First-principles data

Calculations on orthorhombic La4NiO8 in Cmmm with r²SCAN+U yield a distance to the next valence band of 0.19 eV. With r²SCAN+rVV10, we obtain for monoclinic Rb3Sc2PuS6 in C2/m a site moments (Pu) of 4.69 μB. Calculations on Ca2Au4ZnAl3 in P-4m2 with r2SCAN yield a plasma frequency of 5.36 eV, a rms Fermi velocity of 7.00 ×10⁵ m/s, a resistivity times mean free path of 12.5 ×10⁻¹⁶ Ω m², a lowest plasma frequency of 4.47 eV, a highest plasma frequency of 5.76 eV and a resistivity times mean free path along best axis of 10.7 ×10⁻¹⁶ Ω m². With r2SCAN, we obtain for hexagonal CaPd6Sn in P-6m2 an electrons per atom (filled shells, Pd 4d) of 9.5, a band centre from the Fermi level (filled shells, Pd 4d) of -2.48 eV, an electrons per atom (filled shells, Sn 5s) of 1.4, a band centre from the Fermi level (filled shells, Sn 5s) of -7.91 eV, an electrons per atom (filled shells, Sn 5p) of 2.5 and a band centre from the Fermi level (filled shells, Sn 5p) of -3.95 eV. Calculations on rhombohedral RbCd4P3 in R-3m with r²SCAN+rVV10 yield a formation energy of -0.3 eV/atom. Calculations on LiCrV(PO4)2(OH)2 in P1 with r²SCAN+U yield a formation energy of -2.3 eV/atom. With r2SCAN, we obtain for orthorhombic NbVGa in Imma an electrons per atom (filled shells, Ga 4p) of 2.5 and a band centre from the Fermi level (filled shells, Ga 4p) of -3.15 eV. With r²SCAN+rVV10, we obtain for orthorhombic NaTl2CuTe2 in Ibam a field gradient Vzz (Cu) of -0.086 ×10²¹ V/m², a field gradient's asymmetry (Cu) of 0.37, a quadrupole coupling size (Cu) of 0.459 MHz, a highest NQR line (Cu) of 0.235 MHz, a field gradient Vzz (Te) of -8.32 ×10²¹ V/m² and a field gradient's asymmetry (Te) of 0.39.